Computed values

Calculations on Ge5C3 (space group No. 215) with r2SCAN yield a lattice constant a of 4.866 Å.